According to PBEsol ΔSCF on r2SCAN geometries, the vacancy-Li pair (VN–LiGa) in wurtzite gallium nitride (charge +1, atom: N with 3 Ga at 1.88 to 1.90 Å and 1 Li at 1.93 Å, 1.9 Å from the defect) (remark: such values missed their lab check) has a ΔEB(N 1s) relative to the perfect crystal of -0.69 eV.